DFT results

formula, space group, functional, result
orthorhombic KLaUS₄, Imma, r²SCAN+rVV10, average electron effective mass 5.40 mₑ
Sr2GaGe, Amm2, r²SCAN, second-order elastic constant C11 87.6 GPa; second-order elastic constant C12 19.9 GPa; second-order elastic constant C13 18.4 GPa; second-order elastic constant C22 75.3 GPa; second-order elastic constant C23 20.4 GPa; second-order elastic constant C33 66.3 GPa
rhombohedral Na₂MnGeF₆, R3, r²SCAN+U, site-averaged Mn spin moment (incl. induced contributions) 5 Bohr magnetons
orthorhombic Ta₅FeRu₆, Immm, r²SCAN, incompressibility 259 GPa
cubic ZrMoMn₄, F4̄3m, r²SCAN, 450 nm reflectance 56 %; 550 nm reflectance 55 %; 633 nm reflectance 56 %; 650 nm reflectance 57 %
C14H9LaN2O10, P-1, r²SCAN+rVV10, "intralayer electron effective mass 8.8 mₑ; electron density-of-states effective mass 5.9 mₑ; conduction band effective density of states N_c at 300 K 3.6e+20 per cm³; energy separation between the two lowest conduction bands 0.15 eV; hole eff. mass 9.1 mₑ; in-plane hole effective mass m*_h,∥ 12 mₑ"
Y2Cu7Al, P-4m2, r²SCAN, mean net atomic charge of Y from Bader analysis 1.74 e; mean net atomic charge of Cu from Bader analysis -0.68 e; mean net atomic charge of Al from Bader analysis 1.27 e
hexagonal ordered TaSe₁.₅S₀.₅, P6̄m2, r²SCAN+rVV10, logarithmic volume derivative of the magnetic moment 0.70; bulk modulus 38.3 GPa
Sc3PuS6, P21/m, r²SCAN, volume per atom 20.6 A^3/atom
monoclinic Pt₂Ag₃Zn₄, C2/m, r²SCAN, "mean ε2 over 800–2500 nm (interband only, no Drude term) 39"
rhombohedral Ba₁₀N₅ClF₄, R3̄m, r²SCAN shifted to the HSE06 gap, real part of the refractive index at 589 nm with the electric field perpendicular to c 2.43; refractive index for 589 nm light polarised parallel to the c-axis 2.36
CaIn6Bi, Cmmm, r²SCAN, "plasma energy 5.97 eV; root mean square (RMS) electron velocity on the Fermi surface 8.90 ×10⁵ m/s; λ × ρ_0 13.0 ×10⁻¹⁶ Ω m²; smallest principal plasma frequency 5.76 eV; ω_p,max 6.17 eV; resistivity scaling figure of merit ρλ for the best axis 12.5 ×10⁻¹⁶ Ω m²"